At the rev-vdW-DF2//r²SCAN+rVV10 level, the reaction OH* + H* → O* + H2(g) (elimination from an adsorbed fragment; the group's H leaves with the other site's H) at two bonded surface atoms (In-OH and N-H) on otherwise adsorbate-free InN(10-10) surface (in-plane supercell area 1.61 nm²) (remark: not checked against measurements; its electronic state is in doubt; the path's product lies well above the lowest; the surface rearranged as it relaxed) shows a reaction energy (to the adsorbed products, before desorption) of 4.58 eV and a desorption energy of the gaseous product of 0.08 eV.
At the rev-vdW-DF2//r²SCAN+rVV10 level, the ligand transfer F* + AlCl(CH3)2 → CH3* + AlFCl(CH3), which hands CH3 to a top La atom (originally bonded to 9 F; already with 2 CH3 in place of as many F) on (0001) LaF3 (1.33 nm² slab cell) (remark: not checked against measurements; the ligand ends on another atom) shows a reaction energy (from the separated reactants to the separated products) of 1.00 eV and a desorption energy of the gaseous product of 1.73 eV.
At the r²SCAN+rVV10 level, the etch step (*AsCl)(*Cl)GaCl2 → the surface without it + GaCl3(g) (GaCl3 leaving; once the site has reacted with 3 Cl2) on clean (110) facet of GaAs (A_cell = 1.35 nm²) (remark: not checked against measurements) shows a reaction energy (to the separated products) of 1.10 eV.
According to r²SCAN+rVV10//rev-vdW-DF2, *SiHF2 → *SiHF + *F over Ir(100) (remark: not checked against measurements) has a reaction energy (each species adsorbed separately) of 0.57 eV.
At the rev-vdW-DF2 level, CH3CH2I* dissociation to C2H5* + I* on F/Ru(0001) with 11.8 F atoms/nm² (slab cell with a surface area of 1.02 nm²) (remark: not checked against measurements; the layer rearranges into a higher form than its reference, and a lower one may exist) shows a reaction energy (each species adsorbed separately) of 0.31 eV.
At the r²SCAN+rVV10//rev-vdW-DF2 level, Al(CH3)3* + RuCl2(CO)3* → Al(CH3)3Cl* + RuCl(CO)3* on RuAl(110) (Al/Ru termination) (remark: this method puts whole depositions too far uphill; the slab's lower magnetic state isn't used) shows a reaction energy (each species adsorbed separately) of 0.19 eV.
At the rev-vdW-DF2//r²SCAN+rVV10 level, the ligand transfer F* + SiH4 → H* + SiH3F, which hands H to a top Hf atom (originally bonded to 5 F and 3 O) on F-terminated m-HfO2(-111) (18.3 F nm⁻²) (1.31 nm² slab cell) (remark: not checked against measurements; the product has a lower form; the starting site has a lower form; the surface is metastable, as it has a lower form) shows a reaction energy (from the separated reactants to the separated products) of 1.06 eV and a desorption energy of the gaseous product of 0.23 eV.
At the r²SCAN+rVV10 level, the reaction AlMe2* → AlMe* + Me* (further dissociation; following AlMe3 → AlMe2* + Me*; the grafted Al is bonded to two Si of the surface) on clean Si(100) with a buckled-dimer p(2×2) reconstruction (A_cell = 1.18 nm²) (remark: not checked against measurements) shows a reaction energy of -0.82 eV and a reaction energy (to the product, at the best site found) of -1.24 eV.
At the optB88-vdW//rev-vdW-DF2 level, *CH3CHCH2 → *CH3CHCH + *H over Rh(100) (remark: not checked against measurements) shows a reaction energy (each species adsorbed separately) of -0.05 eV.
At the PBE0-D3(BJ) on r²SCAN+rVV10 geometries level, the reaction P=O + H2 → P(H)-OH of one molecule with one P=O bond in BPSG with an atomic ratio B:P:Si = 3:2:14 (modeled as Si28B6P4O75) (at one representative 1.45 Å bond, attacked P with P–O bond lengths of 1.45, 1.57, 1.57 and 1.58 Å, double-bonded O bound to 1 P) (remark: the same calculation in r2SCAN+rVV10 missed its lab check on reaction energies; the glass is a bond-switching model) shows a reaction energy (from the free gas and the empty glass, negative if favourable) of 0.61 eV.
At the r²SCAN+rVV10 level, the ligand transfer F* + SiCl(CH3)3 → Cl* + SiF(CH3)3, which hands Cl to a top Li atom (originally bonded to 5 F) on LiF(100) (1.18 nm² cell) (remark: not checked against measurements; the product has a lower form) shows a reaction energy (from the separated reactants to the separated products) of 1.59 eV and a desorption energy of the gaseous product of 1.14 eV.
According to rev-vdW-DF2, HCOOH(ads) → HCOO(ads) + H(ads) on Mo(321) at a (CH3)3CN precoverage of 3.0 nm⁻² (slab cell with a surface area of 1.67 nm²) (remark: not checked against measurements; the layer rearranges into a lower form than its reference; the layer rearranges into a higher form than its reference, and a lower one may exist; the layer has a lower arrangement that the search missed; the search may have missed a lower arrangement of the layer) has a reaction energy (each species adsorbed separately) of -1.70 eV.
At the RPBE//r²SCAN+rVV10 level, the reaction OH* + CF3COOH → O2CCF3* + H2O (surface group's replacement) on hydroxylated bixbyite Y2O3(111) (3.1 bridging OH nm⁻²) (in-plane supercell area 1.94 nm²) (remark: not checked against measurements) shows a reaction energy (from the separated reactants to the separated products) of -0.47 eV.
At the RPBE//rev-vdW-DF2 level, the reaction HCl* → Cl* + H* on Ni/Si-terminated NiSi(111) precovered with 6.9 Cl per nm² (1.16 nm² cell) (remark: not checked against measurements; the layer rearranges into a higher form than its reference, and a lower one may exist) shows a reaction energy (each species adsorbed separately) of -0.18 eV.
At the RPBE//r²SCAN+rVV10 level, the reaction H* + H* → H2(g) (recombinative desorption) at two bonded surface atoms (B-H and N-H) on otherwise adsorbate-free GaN(10-10) surface (in-plane supercell area 1.32 nm²) (remark: not checked against measurements) shows a reaction energy (to the separated products) of 0.48 eV, a reaction energy (to the adsorbed products, before desorption) of 0.52 eV and a desorption energy of the gaseous product of -0.04 eV.
According to optB88-vdW//rev-vdW-DF2, the reaction AlCpCl* → AlCl* + (Cp)* on Al-terminated NiAl(100) (remark: this method puts whole depositions too far uphill; an adsorbate's ring lies on the surface, and has nearly left its metal) has a reaction energy (each species adsorbed separately) of -0.76 eV.
At the rev-vdW-DF2 level, the reaction iPr-dad* + O* → CH3CH(CH3)NCHCHNC(CH3)CH3* + OH* on Ni(111) (iPr-dad: 1,4-diisopropyl-1,4-diazabutadiene) (remark: not checked against measurements) shows a reaction energy (each species adsorbed separately) of 0.05 eV.
According to r²SCAN+rVV10, the reaction Ge2H5* + H* → GeH2* + GeH4(g) (elimination from an adsorbed fragment; the group's GeH3 leaves with the other site's H, and its Ge atom bonds to that site) at two bonded surface atoms (Ge-Ge2H5 and Ge-H) on otherwise H-terminated Si(110) (A_cell = 1.25 nm²) (remark: not checked against measurements) has a reaction energy (to the separated products) of 1.76 eV, a reaction energy (to the adsorbed products, before desorption) of 1.59 eV and a desorption energy of the gaseous product of 0.17 eV.
According to PBE0-D3(BJ) on r²SCAN+rVV10 geometries, the reaction Si-O + HF → Si-F + H-O of one molecule with one Si-O bond in glassy CaMgSi2O6 (single typical site, bond length 1.67 Å, target Si coordination: 4 O, leaving O coordination: 2 Si and 1 Ca, angles to the bond at O: 88°, 111°) (remark: the same calculation in r2SCAN+rVV10 missed its lab check on reaction energies; a learned potential made the glass; other bonds change too; the search is unsure in glasses with a metal) has a reaction energy (from the free gas and the empty glass, negative if favourable) of -0.22 eV.
At the rev-vdW-DF2 level, the reaction Hhfac* → hfac* + H* on Al/Cu-terminated θ-CuAl2(101) (Hhfac: hexafluoroacetylacetone (enol), hfac: hexafluoroacetylacetonate) (remark: not checked against measurements; the surface itself rearranges) shows a reaction energy (each species adsorbed separately) of -0.60 eV.
At the r²SCAN+rVV10//rev-vdW-DF2 level, the reaction Ni(EtCp)2* → Ni(EtCp)* + (EtCp)* on Al-terminated Ni2Al3(10-11) (remark: this method puts whole depositions too far uphill) shows a reaction energy (each species adsorbed separately) of -3.41 eV.
According to rev-vdW-DF2, the reaction HfHCp(NH)* → HfH(NH)* + (Cp)* on Hf/N-terminated HfN(100) (remark: this method puts whole depositions too far uphill) has a reaction energy (each species adsorbed separately) of 1.02 eV.
According to RPBE//rev-vdW-DF2, the elementary step SiH3CH3* → CH3* + SiH3* on the Si-terminated tetragonal MoSi2(112) slab bearing 1.8 C6H6 species per nm² (slab cell with a surface area of 1.65 nm²) (remark: not checked against measurements; an adsorbed state may be short-lived) has a reaction energy (each species adsorbed separately) of -0.40 eV.
At the HSE06-D3(BJ)//r²SCAN+rVV10 with a ωB97M-V cluster correction level, the reaction N-Zr(NEtMe)3* + N2H4 → N-Zr(NEtMe)2(NHNH2)* + HNEtMe (co-reactant's ligand exchange; following N-H* + Zr(NEtMe)4 → N-Zr(NEtMe)3* + HNEtMe; the grafted Zr is bonded to one NH and one NH2 of the surface) on β-Si3N4(0001) slab with 6.0 NH2 and 6.0 NH surface sites per nm² (A_cell = 1.50 nm²) (remark: not checked against measurements) shows a reaction energy (from the separated reactants to the separated products) of 0.28 eV, a reaction energy (from the separated reactants to the adsorbed products, before desorption) of 0.21 eV and a desorption energy of the gaseous product of 0.07 eV.
At the rev-vdW-DF2 on r²SCAN+rVV10 geometries level, the reaction Si-Si + NH3 → Si-NH2 + H-Si of one molecule with one Si-Si bond in non-crystalline SiOₓ of composition x = 1.75 (Si40O70 cell) (attack on Si bonded to 3 O and 1 Si at one representative 2.32 Å bond, displacing Si bonded to 2 O and 2 Si at 106°, 106° and 117° to the breaking bond) (remark: the same calculation in r2SCAN+rVV10 missed its lab check on reaction energies; the glass is a bond-switching model; other bonds change too) shows a reaction energy (from the free gas and the empty glass, negative if favourable) of 0.24 eV.
According to rev-vdW-DF2, the reaction Ta(N(CH3)2)5(NH)* → Ta(HN(CH3)2)(N(CH3)2)4N* on N-terminated ε-TaN(10-11) (remark: this method puts whole depositions too far uphill) has a reaction energy (each species adsorbed separately) of -0.10 eV.
At the RPBE//rev-vdW-DF2 level, the reaction C6H6* → cyclo[CCHCHCHCHCH]* + H* on Si-terminated tetragonal WSi2(112) precovered with 14.5 Si per nm² (slab cell with a surface area of 1.24 nm²) (remark: not checked against measurements; the layer rearranges into a lower form than its reference; an adsorbed state may be short-lived; the surface itself rearranges; the search may have missed a lower arrangement of the layer) shows a reaction energy (each species adsorbed separately) of -1.01 eV.
At the r²SCAN+rVV10//rev-vdW-DF2 level, the reaction SiH3CH3* → CH3* + SiH3* on Ni-terminated δ-Ni2Si(100) (axes b < a < c) precovered with 13.4 Si per nm² (slab cell with a surface area of 1.05 nm²) (remark: not checked against measurements; the surface itself rearranges) shows a reaction energy (each species adsorbed separately) of -1.85 eV.
At the ωB97M-V//r²SCAN+rVV10 level, the etch step *TiF + *O + HF(g) + H2O(g) → *TiF-F + *O-H + H2O(g) (HF splitting its H-F bond over TiF and O, with H2O as the proton's relay) on surface-fluorinated rutile TiO2(110) with F coverages of 5.2 nm⁻² (terminal) and 5.2 nm⁻² (bridging) (1.15 nm² slab cell) (remark: not checked against measurements; an adsorbed atom ends beneath the surface; other bonds change too; sensitive to the slab's thickness; the surface is metastable, as it has a lower form) shows a reaction energy (from the separated reactants to the separated products, at the best site found) of 0.15 eV.
According to rev-vdW-DF2, the dissociation of adsorbed CH2 into adsorbed CH and H on the Si/Ti-terminated Ti5Si3(0001) surface (remark: not checked against measurements; the program warned about an electronic state) has a reaction energy (each species adsorbed separately) of -0.99 eV.
According to r²SCAN on r²SCAN+rVV10 geometries, the reaction Ge-Ge + HCl → Ge-Cl + H-Ge of one molecule with one Ge-Ge bond in glassy GeSe (3-bond average, typical sites) (remark: the same calculation in r2SCAN+rVV10 missed its lab check on reaction energies; a learned potential made the glass; many such bonds gave no path) has a reaction energy (from the free gas and the empty glass, negative if favourable) of 1.19 eV.
According to rev-vdW-DF2, the reaction Zr(CH3O)(MeCp)2* → Zr(MeCp)2* + CH3O* on Si-terminated ZrSi2(021) (axes c < a < b) (remark: this method puts whole depositions too far uphill) has a reaction energy (each species adsorbed separately) of -0.60 eV.